r2SCAN+U+rVV10 predicts that CsCdCrCl6 in P312 has an electrons per atom (filled shells, Cs 5p) of 6.0, a band centre from the valence band top (filled shells, Cs 5p) of -6.06 eV, an electrons per atom (filled shells, Cd 4d) of 10, a band centre from the valence band top (filled shells, Cd 4d) of -6.40 eV, an electrons per atom (filled shells, Cr 3d) of 4.4 and a band centre from the valence band top (filled shells, Cr 3d) of -1.78 eV.

r2SCAN+U gives KSrUCl6 in P-31c a calculated band gap of 2.58 eV.

r2SCAN+rVV10 gives C2H6BF4N5 in P-1 an electrons per atom (filled shells, N 2p) of 3.6, a band centre from the valence band top (filled shells, N 2p) of -5.83 eV, an electrons per atom (filled shells, F 2p) of 5.6 and a band centre from the valence band top (filled shells, F 2p) of -5.51 eV.

r2SCAN meta-GGA gives LaPtSnH2 in P6_3/mmc an absorption of a small sphere in water (400 to 700 nm) of 17 μm²/μm³ and an absorption of a small sphere in water (700 to 1350 nm) of 11 μm²/μm³.

r2SCAN meta-GGA gives Sr3CaSn12 in P4/mmm an absorption of a small sphere in water (400 to 700 nm) of 8.9 μm²/μm³ and an absorption of a small sphere in water (700 to 1350 nm) of 1.8 μm²/μm³.

r2SCAN+rVV10 predicts that La5Se5S2 in C2/m has a states at the Fermi level per eV per atom of its element (La 5d) of 0.29, a states at the Fermi level per eV per atom of its element (La 4f) of 0.052, a states at the Fermi level per eV per atom of its element (Se 4p) of 0.020 and a states at the Fermi level per eV per atom of its element (S 3p) of 0.011.

r2SCAN meta-GGA predicts that Na2MgSiO4 in Pna21 has an electrons per atom (filled shells, Si 3p) of 0.9, a band centre from the valence band top (filled shells, Si 3p) of -3.27 eV, an electrons per atom (filled shells, O 2p) of 5.3 and a band centre from the valence band top (filled shells, O 2p) of -1.74 eV.

r2SCAN meta-GGA gives Sc2Zr2Ag in I4/mmm a colour CIELAB (L*) of 79, a colour CIELAB (a*) of 3, a colour CIELAB (b*) of 3 and a colour CIELAB (C*) of 4.